Relaxed structures from a DFT study of interstitial C near the interface of amorphous HfO2 on amorphous InGaZn4O7

They can include metastable forms and reference structures, such as a clean host or a free molecule. Learned potentials proposed many of the starting structures, and made any amorphous part.

A periodic cell (CGa11Hf40In11O157Zn44, charge +3, net moment 1 μB), relaxed in r2SCAN:
264
Lattice="11 0 0 0 11 0 0 0 26.5684" pbc="T T T"
O 4.401 8.76 0.112
O 0.176 7.279 0.602
O 3.011 6.545 0.674
In 1.287 2.618 0.806
O 6.797 9.104 0.762
Zn 2.063 8.254 0.868
O 9.623 9.507 0.855
Zn 10.922 10.922 0.865
Zn 7.286 7.168 1.041
O 1.716 10.075 0.992
O 6.093 5.645 1.277
Zn 3.234 0.222 1.437
O 1.346 4.569 1.413
Zn 5.758 1.996 1.476
In 7.94 10.649 1.542
Zn 5.194 9.201 1.836
O 10.648 1.631 1.907
Zn 4.238 5.552 1.928
O 5.077 0.168 2.134
Zn 10.098 7.977 2.182
O 7.555 1.619 2.282
O 2.434 1.743 2.365
O 4.993 3.606 2.478
O 8.775 4.208 2.581
Ga 9.136 2.447 2.716
Zn 6.772 4.477 2.685
O 8.36 7.223 2.716
Zn 1.238 5.157 3.182
O 5.299 7.896 3.265
O 3.203 5.552 3.622
Zn 0.777 1.639 3.653
In 3.482 3.055 3.725
O 10.967 6.511 3.703
O 7.554 10.253 3.651
O 10.176 9.184 3.877
Zn 5.9 0.305 4.069
In 8.959 5.656 4.116
Zn 8.061 8.499 4.241
O 1.491 3.455 4.316
C 4.799 8.37 4.313
O 4.354 9.59 4.339
O 9.796 1.827 4.408
Zn 9.357 10.899 4.49
O 6.994 4.813 4.609
O 2.054 8.25 4.614
Ga 0.206 7.993 4.813
O 4.92 1.957 4.872
O 1.59 0.338 5.016
Ga 2.995 6.657 5.045
Ga 2.656 9.863 5.327
O 4.693 7.615 5.384
Zn 6.213 3.302 5.456
O 8.124 7.169 5.637
Zn 0.844 4.493 5.879
O 9.902 4.898 5.891
Zn 9.452 2.96 6.073
Zn 6.625 5.984 6.217
O 6 10.878 6.208
O 8.976 10.586 6.32
O 2.199 5.845 6.472
Ga 1.237 1.283 6.604
O 10.996 7.887 6.622
Zn 4.63 1.254 6.705
O 7.646 2.437 6.718
O 5.315 4.588 6.85
O 0.34 2.851 6.909
Ga 7.587 0.532 6.988
Zn 5.312 9.254 7.035
O 3.334 9.565 6.984
In 9.399 6.582 7.347
Zn 10.163 9.567 7.446
O 2.867 1.19 7.457
Zn 3.68 5.13 7.694
O 0.409 0.093 7.757
O 7.654 5.472 8.001
Zn 1.524 7.217 8.078
O 6.223 8.201 8.297
O 5.235 1.991 8.432
In 6.582 3.595 8.427
Ga 2.524 10.389 8.533
Zn 0.629 3.849 8.692
O 10.927 5.726 8.678
O 7.528 0.215 8.774
O 9.318 8.353 8.777
O 3.37 6.775 8.908
O 2.57 4.061 8.968
O 1.425 8.934 8.993
Zn 3.309 2.268 9.2
Ga 0.23 0.908 9.438
Zn 4.518 8.257 9.507
In 6.731 6.411 9.646
O 4.144 10.179 9.602
Zn 5.644 0.563 9.709
O 10.657 2.584 9.768
In 7.633 9.32 9.841
O 2.012 0.719 9.9
O 5.34 4.842 9.995
O 10.012 10.901 10.328
Zn 8.24 1.314 10.441
O 7.383 3.098 10.406
Ga 10.326 5.909 10.439
In 10.884 8.96 10.435
In 3.306 5.419 10.553
O 8.475 6.096 10.841
O 6.051 7.993 10.835
O 4.134 2.029 11.002
O 0.519 7.1 11.133
O 6.88 10.98 11.14
Zn 5.609 3.303 11.381
O 8.923 8.877 11.526
Zn 8.462 4.235 11.624
In 3.306 10.93 11.553
O 10.46 4.524 11.665
Zn 10.803 2.602 11.753
O 1.536 9.775 11.957
O 2.302 4.54 12.149
O 3.728 6.909 12.054
Zn 2.079 7.942 12.169
O 9.102 1.613 12.296
Zn 9.366 10.652 12.264
Zn 2.802 2.607 12.415
Zn 8.339 7.355 12.547
Ga 5.177 7.941 12.596
O 4.71 9.723 12.602
O 1.044 1.807 12.968
Zn 6.365 10.79 12.984
Zn 0.551 5.454 13.063
O 5.155 4.002 13.156
O 3.757 0.948 13.441
O 6.578 7.011 13.392
O 8.216 4.111 13.55
Zn 3.488 5.065 13.679
Zn 1.036 10.86 13.706
O 6.576 1.627 13.798
O 1.42 7.107 13.784
Ga 8.308 2.283 13.88
O 9.601 6.644 13.855
O 10.208 9.971 13.869
Zn 6.51 5.074 13.952
Zn 10.772 8.124 14.314
O 7.17 9.579 14.289
O 2.983 3.18 14.431
O 10.954 4.261 14.623
Zn 4.094 10.258 14.606
Hf 4.84 2.227 14.692
O 4.543 8.18 14.712
O 2.21 9.729 14.881
Hf 1.15 2.682 14.978
O 9.365 1.531 15.187
Hf 9.312 5.252 15.332
Hf 2.598 7.711 15.408
Hf 8.76 10.324 15.364
O 3.127 5.753 15.464
Hf 6.538 7.834 15.507
O 1.004 0.853 15.617
O 7.297 5.884 15.589
O 4.778 0.671 16.016
O 5.146 3.768 16.044
O 8.504 8.33 16.089
O 8.238 3.752 16.226
O 0.665 7.963 16.151
O 7.544 0.488 16.506
O 10.255 10.011 16.63
O 1.855 3.302 16.811
Hf 1.334 10.269 16.861
O 5.43 6.566 17.006
O 5.915 9.101 16.993
Hf 3.415 4.615 17.123
O 9.848 6.02 17.125
Hf 8.768 2.052 17.22
O 2.922 8.761 17.189
Hf 6.631 4.719 17.348
Hf 10.11 8.039 17.439
Hf 5.879 0.068 17.641
O 2 0.662 18.1
O 10.295 3.507 18.078
Hf 4.512 7.933 18.155
O 10.216 1.032 18.285
O 7.3 2.903 18.336
O 3.013 6.222 18.326
Hf 0.965 2.28 18.494
O 4.933 4.276 18.496
O 0.338 9.391 18.652
O 7.727 5.859 18.759
O 8.76 8.674 18.897
O 7.572 0.328 18.961
O 4.775 9.873 18.961
O 5.128 1.49 19.186
O 2.372 3.789 19.206
Hf 9.631 5.104 19.156
O 0.34 6.838 19.332
Hf 9.419 10.604 19.546
O 5.626 7.378 19.812
Hf 1.911 5.679 20.045
Hf 4.229 3.212 20.059
Hf 7.681 7.578 20.171
Hf 7.267 2.007 20.278
O 8.694 3.66 20.396
Hf 1.098 8.766 20.364
O 0.698 1.98 20.517
Hf 4.405 10.968 20.544
O 2.452 10.284 20.639
O 0.008 4.665 20.729
O 2.774 7.558 20.672
O 9.04 1.136 20.831
O 9.056 6.398 20.905
O 5.937 3.418 21.089
O 10.937 10.348 21.053
O 3.396 1.661 21.197
O 3.608 4.983 21.204
O 8.438 9.539 21.289
O 6.238 0.515 21.378
Hf 10.081 2.743 21.523
Hf 4.731 7.386 21.658
O 4.823 9.428 21.847
Hf 1.653 0.729 21.863
O 6.812 7.922 22.073
O 0.006 7.978 22.081
O 1.444 5.929 22.359
Hf 10.284 5.889 22.405
Hf 6.769 9.986 22.528
O 7.874 2.533 22.669
O 5.764 5.904 22.685
O 1.778 3.179 22.91
Hf 6.556 4.08 22.922
Hf 9.986 9.911 22.857
O 10.883 1.137 22.966
Hf 2.962 4.645 23.108
O 1.56 9.75 23.095
O 10.348 3.935 23.191
O 8.341 5.501 23.405
O 3.636 7.406 23.401
Hf 1.6 7.722 23.456
O 4.653 3.518 23.631
O 8.316 10.883 23.57
O 2.476 0.937 23.845
O 8.907 8.296 23.8
Hf 7.194 7.075 24.033
O 5.68 0.685 24.229
Hf 0.515 2.517 24.446
O 6.124 8.928 24.377
Hf 7.772 1.559 24.564
O 0.044 6.749 24.554
O 10.78 9.763 24.845
Hf 4.046 1.984 24.868
O 7.17 3.623 24.935
Zn 9.123 4.186 24.868
O 2.571 5.709 24.856
O 9.526 2.145 25.102
Hf 1.81 10.476 25.093
O 5.687 6.221 25.26
O 2.176 8.426 25.322
Hf 4.002 7.203 25.469
O 2.351 3.007 25.557
Hf 9.869 8.137 25.646
O 10.945 4.154 25.754
Hf 5.661 10.248 25.778
O 8.242 7.002 25.913
O 3.729 0.182 25.989
O 0.765 1.009 25.989
Zn 5.964 4.475 26.227
O 7.21 0.489 26.294
Hf 1.118 5.661 26.283
O 5.072 2.721 26.415

A periodic cell (CGa11Hf40In11O157Zn44, charge +2), relaxed in r2SCAN:
264
Lattice="11 0 0 0 11 0 0 0 26.5684" pbc="T T T"
O 4.356 8.645 0.353
O 0.048 7.195 0.578
O 2.947 6.549 0.661
In 1.457 2.492 0.816
O 9.687 9.504 0.835
Zn 2.395 8.416 0.934
O 6.799 8.998 0.855
Zn 0.078 10.839 0.98
Zn 7.306 7.118 1.107
O 6.111 5.575 1.317
Zn 5.902 1.854 1.426
O 1.294 4.461 1.391
O 5.141 0.045 1.5
In 7.992 10.564 1.545
O 1.724 10.007 1.578
Zn 4.326 5.978 1.92
O 10.819 1.594 1.991
Zn 3.292 10.996 2.103
O 7.775 1.508 2.239
Zn 10.12 7.945 2.166
O 2.599 1.795 2.444
Zn 5.54 9.273 2.379
O 5.362 3.297 2.593
O 8.873 4.148 2.687
Zn 6.894 4.429 2.696
Ga 9.276 2.385 2.754
O 8.393 7.248 2.784
Zn 1.273 5.095 3.139
O 5.157 7.539 3.282
O 3.252 5.411 3.473
O 7.098 10.044 3.531
Zn 0.958 1.718 3.68
In 3.654 3.188 3.665
O 0.049 6.478 3.692
O 10.198 9.161 3.894
O 4.051 10.338 3.911
In 9.038 5.695 4.138
Zn 5.765 0.213 4.38
O 1.639 3.462 4.368
Zn 8.079 8.618 4.394
O 9.923 1.838 4.49
C 4.961 7.457 4.54
O 2.129 8.235 4.497
O 7.055 4.918 4.642
Zn 10.008 10.912 4.669
Ga 0.314 7.969 4.768
Ga 3.172 6.671 4.854
O 1.318 0.208 5.048
O 4.952 2.062 5
Ga 2.759 9.905 5.105
Zn 6.293 3.376 5.429
O 5.811 7.912 5.37
O 8.408 7.183 5.688
Zn 0.963 4.528 5.876
O 10.018 4.893 5.892
Zn 9.535 3.001 6.104
O 8.864 10.407 6.133
O 2.331 5.903 6.31
Zn 6.775 6.075 6.258
O 5.984 10.907 6.377
Ga 1.189 1.247 6.604
O 0.163 7.94 6.603
O 7.719 2.443 6.721
Zn 4.657 1.352 6.765
O 3.334 9.391 6.836
Ga 7.668 0.529 6.945
O 0.457 2.893 6.921
O 5.391 4.623 6.867
Zn 5.344 9.144 6.991
O 2.859 1.046 7.369
In 9.558 6.565 7.363
Zn 10.149 9.564 7.372
Zn 3.72 5.2 7.61
O 0.114 0.246 7.707
Zn 1.929 7.632 7.687
O 7.701 5.52 8.018
In 6.607 3.659 8.425
O 6.277 8.272 8.402
O 5.216 2.061 8.496
Ga 2.7 10.437 8.468
O 7.66 0.268 8.748
Zn 0.644 3.846 8.699
O 10.799 5.587 8.734
O 3.46 6.862 8.753
O 9.395 8.384 8.756
O 2.602 4.122 8.926
O 1.493 9.108 8.902
Zn 3.314 2.341 9.242
Ga 0.258 0.923 9.427
Zn 5.75 0.577 9.641
O 4.23 10.234 9.584
In 6.777 6.476 9.655
Zn 4.563 8.281 9.709
O 2.067 0.796 9.815
O 10.666 2.591 9.796
In 7.707 9.363 9.846
O 5.35 4.932 10.019
In 10.928 8.973 10.331
Zn 8.3 1.371 10.43
O 7.387 3.143 10.403
O 10.082 10.916 10.365
In 3.282 5.551 10.461
Ga 10.344 5.925 10.471
O 8.497 6.115 10.873
O 6.248 8.06 10.928
O 4.1 2.123 11.05
O 0.583 7.141 11.045
O 6.93 0.035 11.108
Zn 5.594 3.386 11.37
In 3.343 0.016 11.538
O 9.002 8.89 11.515
Zn 8.479 4.272 11.636
O 3.767 7.342 11.561
O 10.505 4.561 11.716
Zn 10.789 2.627 11.76
O 1.563 9.893 11.938
Zn 2.058 8.044 12.135
O 2.425 4.707 12.171
O 9.105 1.627 12.302
Zn 9.453 10.662 12.262
Zn 2.776 2.698 12.421
Zn 8.316 7.405 12.541
Ga 5.199 8.018 12.606
O 4.762 9.818 12.598
O 1.044 1.872 12.967
Zn 6.432 10.824 12.961
Zn 0.599 5.479 13.092
O 5.164 4.013 13.183
O 6.558 7.008 13.399
O 3.722 0.981 13.455
O 8.218 4.124 13.549
O 1.466 7.152 13.729
Zn 1.068 10.888 13.704
O 6.578 1.635 13.817
Zn 3.517 4.991 13.807
Ga 8.307 2.298 13.885
O 9.588 6.675 13.865
O 10.232 9.986 13.886
Zn 6.52 5.087 13.965
Zn 10.78 8.135 14.309
O 7.187 9.574 14.27
O 2.946 3.178 14.442
O 10.953 4.3 14.636
O 4.524 8.147 14.611
Zn 4.091 10.281 14.579
Hf 4.828 2.221 14.7
O 2.222 9.735 14.886
Hf 1.109 2.687 14.997
O 9.367 1.546 15.187
Hf 9.3 5.28 15.346
Hf 2.594 7.724 15.412
Hf 8.763 10.317 15.372
O 3.078 5.757 15.503
Hf 6.528 7.837 15.518
O 0.994 0.842 15.593
O 7.281 5.895 15.605
O 4.773 0.67 16.011
O 5.081 3.77 16.045
O 0.654 7.932 16.13
O 8.482 8.34 16.112
O 8.212 3.762 16.212
O 7.555 0.465 16.528
O 10.265 9.996 16.628
O 1.807 3.306 16.82
Hf 1.333 10.277 16.872
O 5.39 6.574 17.005
O 5.861 9.103 16.968
O 9.836 6.028 17.137
Hf 8.748 2.073 17.212
Hf 3.371 4.61 17.171
O 2.92 8.76 17.182
Hf 6.603 4.706 17.363
Hf 10.115 8.035 17.464
Hf 5.863 0.059 17.653
O 1.954 0.701 18.084
O 10.244 3.513 18.069
Hf 4.482 7.912 18.192
O 10.161 1.028 18.296
O 7.241 2.841 18.31
O 2.988 6.225 18.346
Hf 0.905 2.302 18.515
O 4.896 4.26 18.513
O 0.346 9.385 18.647
O 7.681 5.778 18.724
O 8.756 8.649 18.918
O 7.494 0.261 19.002
O 4.746 9.87 18.954
O 5.097 1.488 19.207
O 2.323 3.803 19.215
Hf 9.552 5.105 19.178
O 0.297 6.855 19.352
Hf 9.363 10.594 19.553
O 5.65 7.43 19.848
Hf 4.188 3.226 20.099
Hf 1.856 5.679 20.089
Hf 7.197 1.971 20.29
Hf 7.662 7.716 20.326
O 8.634 3.62 20.371
Hf 1.059 8.752 20.384
O 0.617 2 20.521
O 2.381 10.304 20.532
Hf 4.336 10.965 20.528
O 2.759 7.572 20.617
O 10.936 4.675 20.748
O 8.967 1.099 20.848
O 8.967 6.397 20.937
O 5.9 3.4 21.11
O 10.87 10.331 21.057
O 3.313 1.662 21.166
O 3.583 5.014 21.199
O 8.354 9.498 21.287
O 6.149 0.502 21.428
Hf 9.986 2.724 21.56
Hf 4.675 7.382 21.671
Hf 1.568 0.7 21.805
O 4.674 9.45 21.881
O 10.927 7.985 22.109
O 6.684 8.008 22.212
O 1.408 5.971 22.334
Hf 10.235 5.875 22.433
O 7.854 2.523 22.68
O 5.719 5.882 22.672
Hf 9.829 9.874 22.829
Hf 6.494 10.069 22.755
O 10.837 1.143 22.95
O 1.747 3.326 22.976
Hf 6.542 4.062 22.959
O 1.679 9.714 22.986
O 10.284 3.927 23.192
Hf 2.994 4.724 23.157
O 8.268 5.491 23.433
O 3.555 7.341 23.369
Hf 1.519 7.724 23.497
O 4.63 3.47 23.627
O 8.231 10.876 23.565
O 2.366 1.03 23.742
O 8.773 8.299 23.843
Hf 7.102 7.054 24.102
O 5.677 0.529 24.227
Hf 0.527 2.513 24.45
O 10.969 6.72 24.533
Hf 7.762 1.525 24.644
O 5.813 8.768 24.588
O 10.796 9.639 24.703
Hf 4.034 1.9 24.845
Zn 9.114 4.166 24.895
O 2.528 5.754 24.882
Hf 1.806 10.485 24.93
O 7.164 3.582 24.969
O 9.531 2.105 25.11
O 5.593 6.092 25.282
O 2.177 8.478 25.343
Hf 4.022 7.273 25.451
O 2.384 2.933 25.57
O 10.962 4.139 25.703
Hf 9.825 8.103 25.655
O 3.609 0.032 25.777
O 8.197 6.953 25.934
O 0.785 0.906 26.008
Hf 5.52 10.206 26.073
O 7.24 0.402 26.293
Zn 5.891 4.392 26.269
Hf 1.092 5.658 26.34
O 5.085 2.604 26.376

A periodic cell (CGa11Hf40In11O157Zn44, charge +2), relaxed in r2SCAN:
264
Lattice="11 0 0 0 11 0 0 0 26.5684" pbc="T T T"
O 4.283 8.699 0.281
O 0.131 7.26 0.597
O 2.989 6.492 0.678
In 1.369 2.492 0.848
O 9.599 9.502 0.814
Zn 2.197 8.296 0.908
Zn 7.261 7.077 1.045
O 6.707 8.948 1.014
Zn 0 10.828 0.976
O 6.13 5.524 1.318
O 1.283 4.471 1.403
O 1.727 10.024 1.391
O 5.13 0.069 1.465
Zn 5.743 1.93 1.468
In 7.876 10.571 1.548
Zn 4.265 5.557 1.888
O 10.72 1.561 1.998
Zn 3.243 0.02 2.057
Zn 5.066 9.126 2.069
O 7.608 1.555 2.217
Zn 10.121 8.031 2.186
O 2.51 1.76 2.459
O 5.117 3.455 2.544
O 8.84 4.088 2.666
Zn 6.849 4.354 2.716
O 8.425 7.14 2.728
Ga 9.169 2.312 2.786
Zn 1.258 5.049 3.171
O 4.747 7.581 3.251
O 3.243 5.322 3.558
Zn 0.807 1.58 3.709
O 0.056 6.461 3.706
O 7.544 10.183 3.687
In 3.548 3.05 3.798
O 10.394 9.224 3.777
O 4.127 10.297 3.847
Zn 7.459 8.244 4.003
In 9.075 5.623 4.086
C 5.551 7.604 4.244
Zn 5.865 0.083 4.341
O 1.511 3.408 4.373
O 9.749 1.675 4.507
O 2.209 8.224 4.46
Zn 9.336 10.672 4.543
O 7.105 4.847 4.646
Ga 0.366 8.008 4.72
Ga 3.198 6.676 4.798
O 1.54 0.316 5.034
O 4.989 1.969 4.989
Ga 2.834 9.915 5.099
O 5.037 7.121 5.341
Zn 6.289 3.311 5.461
O 8.09 7.347 5.826
Zn 0.961 4.584 5.889
O 9.974 4.941 5.882
Zn 9.585 2.985 6.067
O 2.357 5.937 6.298
Zn 6.668 5.957 6.273
O 6.203 10.822 6.314
O 8.844 10.292 6.408
O 0.121 7.883 6.538
Ga 1.263 1.292 6.579
Zn 7.308 8.992 6.689
Zn 4.742 1.108 6.757
O 7.772 2.503 6.753
O 0.465 2.929 6.897
O 5.363 4.518 6.873
O 3.07 9.396 6.851
Ga 7.733 0.656 7.05
O 2.919 1.124 7.414
In 9.52 6.574 7.368
Zn 10.425 9.535 7.481
Zn 3.71 5.189 7.593
Zn 2.006 7.714 7.58
O 0.156 0.324 7.683
O 7.684 5.477 8.015
O 6.583 8.312 8.32
O 5.287 1.978 8.446
Ga 2.646 10.435 8.434
In 6.591 3.628 8.457
Zn 0.659 3.83 8.707
O 10.745 5.538 8.726
O 7.7 0.324 8.832
O 3.522 6.895 8.758
O 9.454 8.353 8.779
O 1.363 9.115 8.841
O 2.622 4.115 8.902
Zn 4.758 8.391 9.129
Zn 3.35 2.308 9.174
Ga 0.251 0.905 9.441
O 4.208 10.218 9.519
Zn 5.725 0.548 9.686
In 6.815 6.437 9.664
O 2.056 0.747 9.832
O 10.689 2.579 9.811
In 7.784 9.369 9.882
O 5.353 4.904 9.989
O 7.376 3.152 10.44
In 3.292 5.545 10.449
In 10.985 8.928 10.424
O 10.106 10.86 10.382
Zn 8.253 1.381 10.491
Ga 10.35 5.892 10.468
O 6.056 8.026 10.757
O 8.5 6.127 10.901
O 4.135 2.055 10.991
O 0.631 7.062 11.068
O 6.909 10.975 11.144
Zn 5.578 3.368 11.371
In 3.336 10.946 11.501
O 8.994 8.862 11.557
Zn 8.46 4.274 11.667
O 10.456 4.539 11.732
Zn 10.811 2.622 11.77
O 1.587 9.768 11.927
O 2.323 4.567 12.056
O 3.744 6.875 12.086
Zn 2.12 7.949 12.215
O 9.105 1.623 12.306
Zn 9.447 10.662 12.27
Zn 2.79 2.64 12.381
Ga 5.212 7.947 12.463
Zn 8.34 7.379 12.592
O 4.706 9.71 12.57
O 1.05 1.807 12.963
Zn 6.352 10.791 12.984
Zn 0.579 5.455 13.089
O 5.153 4.018 13.157
O 3.747 0.932 13.421
O 6.549 7.039 13.376
O 8.191 4.122 13.577
Zn 3.493 5.117 13.6
Zn 1.062 10.872 13.705
O 6.557 1.628 13.79
O 1.41 7.117 13.795
Ga 8.284 2.292 13.882
O 9.592 6.665 13.893
O 10.225 9.985 13.891
Zn 6.483 5.096 13.978
Zn 10.774 8.139 14.348
O 7.159 9.589 14.291
O 2.964 3.196 14.388
O 10.939 4.273 14.642
Zn 4.075 10.255 14.6
Hf 4.815 2.235 14.678
O 4.516 8.231 14.775
O 2.182 9.721 14.885
Hf 1.144 2.693 14.976
O 9.335 1.543 15.189
Hf 9.291 5.266 15.355
O 3.122 5.755 15.414
Hf 2.594 7.716 15.446
Hf 8.745 10.336 15.371
Hf 6.494 7.862 15.518
O 0.998 0.864 15.609
O 7.265 5.915 15.596
O 4.759 0.683 16.009
O 5.116 3.77 16.025
O 8.476 8.357 16.106
O 8.197 3.775 16.235
O 0.651 7.96 16.177
O 7.53 0.481 16.528
O 10.245 10.022 16.63
O 1.838 3.318 16.805
Hf 1.313 10.283 16.874
O 5.372 6.565 17.021
O 5.896 9.1 17.03
Hf 3.396 4.632 17.088
O 9.82 6.039 17.141
Hf 8.729 2.076 17.219
O 2.901 8.788 17.213
Hf 6.595 4.729 17.368
Hf 10.081 8.055 17.455
Hf 5.846 0.07 17.652
O 1.947 0.703 18.097
O 10.246 3.526 18.069
Hf 4.471 7.931 18.195
O 10.154 1.047 18.298
O 7.238 2.868 18.328
O 2.955 6.222 18.285
Hf 0.911 2.314 18.504
O 4.878 4.267 18.49
O 7.675 5.817 18.743
O 0.304 9.414 18.658
O 8.736 8.67 18.92
O 7.495 0.29 18.993
O 4.728 9.885 18.965
O 5.081 1.498 19.207
O 2.306 3.797 19.232
Hf 9.549 5.112 19.174
O 0.299 6.876 19.358
Hf 9.363 10.61 19.547
O 5.634 7.427 19.846
Hf 1.865 5.69 20.046
Hf 4.174 3.229 20.072
Hf 7.194 1.985 20.291
Hf 7.652 7.699 20.297
O 8.628 3.642 20.381
Hf 1.048 8.754 20.367
O 0.619 2.003 20.519
Hf 4.327 10.976 20.538
O 2.771 7.586 20.574
O 2.375 10.302 20.551
O 10.94 4.684 20.737
O 8.967 1.113 20.844
O 8.978 6.411 20.931
O 5.885 3.415 21.098
O 10.867 10.338 21.062
O 3.308 1.67 21.186
O 3.588 5.046 21.17
O 8.337 9.51 21.294
O 6.149 0.506 21.416
Hf 9.992 2.732 21.548
Hf 4.665 7.394 21.661
Hf 1.561 0.703 21.812
O 4.678 9.452 21.886
O 10.924 8.005 22.111
O 6.687 7.995 22.189
O 1.407 5.997 22.321
Hf 10.246 5.88 22.413
O 7.838 2.524 22.669
O 5.698 5.894 22.69
Hf 6.53 10.056 22.713
Hf 9.829 9.887 22.825
O 10.823 1.163 22.941
Hf 6.538 4.074 22.935
O 1.769 3.36 23.012
O 1.681 9.738 23.024
Hf 3.008 4.771 23.127
O 10.29 3.937 23.184
O 8.265 5.503 23.416
O 3.543 7.33 23.374
Hf 1.508 7.745 23.494
O 8.232 10.893 23.549
O 4.628 3.503 23.626
O 2.305 1.055 23.777
O 8.774 8.313 23.846
Hf 7.104 7.066 24.084
O 5.664 0.564 24.214
Hf 0.521 2.515 24.449
O 10.972 6.725 24.546
Hf 7.747 1.533 24.622
O 5.864 8.809 24.569
O 10.784 9.657 24.712
Hf 3.985 1.952 24.831
O 7.162 3.596 24.943
Zn 9.109 4.172 24.871
O 2.532 5.732 24.893
Hf 1.79 10.493 24.983
O 9.513 2.12 25.093
O 5.609 6.138 25.305
O 2.152 8.457 25.344
Hf 3.99 7.249 25.465
O 2.354 2.936 25.623
O 10.938 4.145 25.715
Hf 9.827 8.119 25.653
O 3.608 0.079 25.757
O 8.206 6.963 25.927
O 0.737 0.921 26.018
Hf 5.501 10.263 25.989
O 7.255 0.333 26.242
Zn 5.919 4.403 26.228
Hf 1.088 5.643 26.33
O 5.078 2.63 26.355
